Calculated properties

Te in Pm-3m, at 1.5 GPa; DFT-PBEsol; density of states within about 0.2 eV of the Fermi energy: 0.559 states/eV per atom
ordered Cd0.875Hg0.125S in Cm; PBEsol+D3 (remark: doubtful: it includes the strain energy of another functional's geometry); E_form: -0.64 eV per atom